r2SCAN gives orthorhombic La2Al4O9 (Pbam) a ρ of 4.84 g/cm³, an E_hull (compound itself excluded from the hull) of 115 meV/atom and a cohesive energy of the solid of 6.59 eV/atom.
r2SCAN gives orthorhombic ThOs2P2 (Pnma) a ρ of 13.50 g/cm³, an E_hull (compound itself excluded from the hull) of 14 meV/atom and a cohesive energy of the solid of 6.69 eV/atom.
r2SCAN predicts that the (111) surface of K4Cu2Te2S (C2/c) has a surface energy of 0.2 J m-2.
r2SCAN gives cubic V3Mn4Al (Im-3m) a shear elastic modulus of 84 GPa and a Young's modulus of 199 GPa.
r2SCAN predicts that hexagonal Sr2CuGa2P3 (P-6m2) has a calculated band-gap energy of 0.2 eV.
r2SCAN predicts that rhombohedral CuSc7O12 (R-3) has a ρ of 4.06 g/cm³, an E_hull (compound itself excluded from the hull) of 52 meV/atom and a cohesive energy of the solid of 6.71 eV/atom.
r2SCAN predicts that LaRuPtSi2 (P4/nmm) has a cell volume per atom of 18 Å^3/atom.
RPBE predicts that a (001)-oriented surface of tetragonal cupric telluride (P4/nmm) (slab: large) has an E_ads of COOH (RPBE) of 0.81 eV.
r2SCAN+rVV10 gives NbMoPt6 (P4/mmm) a formation energy per atom of -0.5 eV/atom.
HSE06+D3 gives tetragonal Cd3As2S8 (P-4n2) a formation energy per atom of -0.3 eV/atom.
r2SCAN gives BaPt4P6 (C2/c) a cell volume per atom of 18 Å^3/atom.
PBEsol gives tetragonal PtGe3O8 (P-421m) a ρ of 7.65 g/cm³ and an E_hull (compound itself excluded from the hull) of 4 meV/atom.
r2SCAN gives a (411)-oriented surface of orthorhombic Ti3TaO3N (Amm2) a surface energy of 2.0 J m-2.
r2SCAN predicts that tetragonal CaB3N (P4/mbm) has a ρ of 2.79 g/cm³, an E_hull (compound itself excluded from the hull) of 221 meV/atom and a cohesive energy of the solid of 5.72 eV/atom.
HSE06 predicts that rhombohedral trigermanium tetranitride (R3c) has a calculated band-gap energy of 3.6 eV.
r2SCAN gives monoclinic Sm2RhCu (P21/m) a ρ of 8.71 g/cm³, an E_hull (compound itself excluded from the hull) of -15 meV/atom and a density of states at the Fermi energy of 0.68 per eV per atom.
r2SCAN predicts that a (001)-oriented surface of tetragonal NaZr2Ta4Bi2 (I4/mmm) has a surface energy of 0.4 J m-2.
r2SCAN gives monoclinic Ra2BaLaPd4 (Pm) a magnetic moment per atom of 0.0 μB per atom.
PBEsol gives the (11-21) surface of BaScGa (P-62m) a surface energy of 0.7 J m-2.
PBEsol predicts that a (0001)-oriented surface of hexagonal Ti3Ga2B4 (P-6m2) has an electron work function of 4.4 eV.
HSE06 predicts that Ba2CuWO6 (I4/mmm) has a calculated minimum vertical gap between the valence and conduction bands of 3.81 eV.
learned potential, on a structure that it relaxed and DFT didn't gives the (011) surface of Pt8AlSnGe6 (Pm) (slab: large) an O adsorption energy from a machine-learned potential (geometry optimized with that potential, not DFT) of 0.48 eV.
r2SCAN+rVV10 gives monoclinic Sc25Te36 (C2/m) a formation energy per atom of -1.4 eV/atom.
r2SCAN gives orthorhombic KMnS2 (Pnma) a maximum local moment m_max of 3.54 Bohr magnetons, a magnetic polarization J of 0.00 T and an energy of the lowest non-ferromagnetic order relative to the ferromagnetic state of -98 meV per magnetic atom.